Simulation summary

Formula & Symmetry & Case & Method & Remark & Result \\
\hline
HfAuIn & P-6m2 & Ag substituting for Au, 1 in 12 & r2SCAN+rVV10 & doubtful & N(E) within ~0.4 eV of E$_{F}$ 0.438 states/eV per atom \\
Mg2Sc2Au3Zn & P-4m2 & In substituting for Mg, 1 in 8 & r2SCAN+SOC & - & N(E) within ~0.4 eV of E$_{F}$ 0.440 states/eV per atom \\
Ni$_{4}$CrZr & F$\bar{4}$3m, no. 216 & Ta substitutional on Zr (TaZr), 1 in every 4 substituted & vdW-DF-cx & not the ground state & N(E) within ~0.4 eV of E$_{F}$ 1.024 states/eV per atom; spin polarisation near the Fermi level 8.65 %; net spin magnetization integrated over the cell 17.68 μB; maximum local spin moment 3.089 μB \\
Ag$_{5}$CuLa$_{2}$Sr & Amm2, no. 38 & - & r2SCAN & - & N(E) within ~0.4 eV of E$_{F}$ 0.622 states/eV per atom; energy relative to the composition-weighted average of SrLa$_{2}$Cu$_{6}$ and SrLa$_{2}$Ag$_{6}$ in their P6/mmm forms 9.191 meV atom⁻¹ \\
Pt$_{2}$EuSi$_{2}$ & Fmmm, no. 69 & - & HSE06 & - & N(E) within ~0.4 eV of E$_{F}$ 0.394 states/eV per atom; maximum local spin moment 6.892 μB \\
NiRu$_{2}$Mo & P4/mmm, no. 123 & - & HISS & - & N(E) within ~0.4 eV of E$_{F}$ 0.388 states/eV per atom \\
Y$_{4}$SnC$_{2}$Bi & P$\bar{6}$m2, no. 187 & - & HSE06 & - & N(E) within ~0.4 eV of E$_{F}$ 0.256 states/eV per atom \\
Sc2IrCrO8 & Cmmm & neutral Cr-on-Sc antisite, 24-atom cell & LAK & - & N(E) within ~0.4 eV of E$_{F}$ 0.311 states/eV per atom; spin polarisation near the Fermi level 70.27 %; net spin magnetization integrated over the cell 8.975 μB; maximum local spin moment 2.408 μB \\
L12 Pd$_{3}$Fe & - & Pb substitutional on Pd (PbPd), 1 in every 24 substituted & HSE06 & - & N(E) within ~0.4 eV of E$_{F}$ 0.374 states/eV per atom; spin polarisation near the Fermi level -32.26 %; maximum local spin moment 3.878 μB \\
InCuSbS$_{4}$ & Imma, no. 74 & - & HSE06 & - & N(E) within ~0.4 eV of E$_{F}$ 0.242 states/eV per atom \\
AuMg$_{2}$Sr & Cmcm, no. 63 & La substitutional on Sr (LaSr), 1 in every 8 substituted & r2SCAN+SOC & - & N(E) within ~0.4 eV of E$_{F}$ 0.519 states/eV per atom \\
SnPd$_{6}$Te$_{2}$ & P$\bar{6}$2m, no. 189 & P substitutional on Te (PTe), 1 in every 6 substituted & PBEsol & - & N(E) within ~0.4 eV of E$_{F}$ 0.436 states/eV per atom \\
Y4CoNi3Sn2 & Cm & - & PBEsol & - & N(E) within ~0.4 eV of E$_{F}$ 0.743 states/eV per atom; energy relative to the composition-weighted average of Y$_{2}$Ni$_{2}$Sn and Y$_{2}$Co$_{2}$Sn in their Cmmm forms 5.107 meV atom⁻¹ \\
Fe$_{6}$GeSi & P4/mmm, no. 123 & neutral vacancy on the Ge sublattice (VGe), 32 atoms per supercell & PBEsol & - & N(E) within ~0.4 eV of E$_{F}$ 0.834 states/eV per atom; spin polarisation near the Fermi level -38.51 %; net spin magnetization integrated over the cell 52.47 μB; maximum local spin moment 2.324 μB \\
Y6CoBi2 & P-62m & - & r2SCAN & - & N(E) within ~0.4 eV of E$_{F}$ 1.081 states/eV per atom \\
BiAu & P6$_{3}$/mmc, no. 194 & - & optB88-vdW & - & N(E) within ~0.4 eV of E$_{F}$ 0.395 states/eV per atom \\
IrB$_{3}$ & P6$_{3}$/mmc, no. 194 & neutral vacancy on the Ir sublattice (VIr), 32 atoms per supercell & optB88-vdW & - & N(E) within ~0.4 eV of E$_{F}$ 0.317 states/eV per atom \\
YNiAl5 & P4/mmm & - & PBEsol & - & N(E) within ~0.4 eV of E$_{F}$ 0.330 states/eV per atom; arithmetic mean of the Voigt and Reuss shear moduli 69.80 GPa; polycrystalline Young's modulus (Hill) 168.8 GPa; elastic tensor component C$_{11}$ 211.1 GPa; elastic tensor component C$_{12}$ 34.27 GPa; elastic tensor component C$_{13}$ 42.11 GPa \\
Hf3Te2 & I4/mmm & V substituting for Hf (10-fold site), 1 in 15 & HSEsol & - & N(E) within ~0.4 eV of E$_{F}$ 0.365 states/eV per atom \\
Al$_{3}$GaN$_{2}$As$_{2}$ & Pm, no. 6 & neutral Al-on-Ga antisite defect (AlGa), 32 atoms per supercell & r2SCAN+SOC & - & N(E) within ~0.4 eV of E$_{F}$ 0.027 states/eV per atom \\
MgTiGa2 & P4/mmm & neutral Ti vacancy, 32-atom cell & r2SCAN+SOC & - & N(E) within ~0.4 eV of E$_{F}$ 0.393 states/eV per atom \\
WTi2SiC4 & P3m1 & - & r2SCAN+rVV10 & - & N(E) within ~0.4 eV of E$_{F}$ 0.326 states/eV per atom \\
InRu$_{3}$Sc$_{2}$ & Cmmm, no. 65 & neutral In-on-Sc antisite defect (InSc), 24 atoms per supercell & r2SCAN & - & N(E) within ~0.4 eV of E$_{F}$ 0.919 states/eV per atom \\
Nb12Al5SiC6 & P-62m & - & vdW-DF-C09 & - & N(E) within ~0.4 eV of E$_{F}$ 0.374 states/eV per atom \\
MgNiAu6 & P4/mmm & Cu substituting for Ni, 1 in 4 & HISS & - & N(E) within ~0.4 eV of E$_{F}$ 0.261 states/eV per atom \\
TaNbSi3C5 & P3m1 & neutral Li interstitial, 40-atom cell & OFR2 & - & N(E) within ~0.4 eV of E$_{F}$ 0.310 states/eV per atom \\
Al$_{5}$Ni$_{2}$Ta & I4/mmm, no. 139 & - & HSE06 & - & N(E) within ~0.4 eV of E$_{F}$ 0.217 states/eV per atom \\
vanadium dioxide(R) & - & - & LDA & - & N(E) within ~0.4 eV of E$_{F}$ 0.597 states/eV per atom; spin polarisation near the Fermi level 62.24 %; maximum local spin moment 0.965 μB \\
In$_{3}$Ag & Pm$\bar{3}$m, no. 221 & neutral Ag-on-In antisite defect (AgIn) (8-fold site), 24 atoms per supercell & PBEsol & doubtful & N(E) within ~0.4 eV of E$_{F}$ 0.397 states/eV per atom \\
PdV$_{7}$ & I4/mmm, no. 139 & Ni substitutional on Pd (Ni$_{\mathrm{Pd}}$), 1 in every 4 substituted & r2SCAN & - & N(E) within ~0.4 eV of E$_{F}$ 1.029 states/eV per atom \\
Sr$_{4}$SiGe$_{3}$ & Pmm2, no. 25 & Pb substitutional on Ge (PbGe) (site 3 of 3), 1 in every 12 substituted & r2SCAN+SOC & - & N(E) within ~0.4 eV of E$_{F}$ 0.356 states/eV per atom \\
In8N5As3 & P3m1 & neutral In vacancy (site 7 of 8), 48-atom cell & v2-sregTM & doubtful & N(E) within ~0.4 eV of E$_{F}$ 0.180 states/eV per atom \\